DFT results

an O vacancy near the SiO₂/Si₀.₇₅Ge₀.₂₅(001) interface, with Si₀.₇₅Ge₀.₂₅ strained to Si (2-coordinated site (all Si) in amorphous SiO₂, 0.7 Å away from interface 2) was studied in r2SCAN meta-GGA (remark: one site in one model; shallow levels aren't counted), where its charge state with the lowest formation energy at every Fermi level in the Si₀.₇₅Ge₀.₂₅ gap equals 0.00 e.
Within HISS, a complex of Br with a Si dangling bond (back-bond atoms: Ge, O, Si) near the interface of HfO₂/SiO₂ on Si₀.₇₅Ge₀.₂₅(001) held at the in-plane lattice constant of Si (0.6 Å inside Si₀.₇₅Ge₀.₂₅ from interface 1, the top Si₀.₇₅Ge₀.₂₅ (001) surface capped by SiO₂) (remark: one site in one model; shallow levels aren't counted; a lower structure may be missing) is found to have a charge state with the lowest formation energy at every Fermi level in the Si₀.₇₅Ge₀.₂₅ gap of 0.00 e.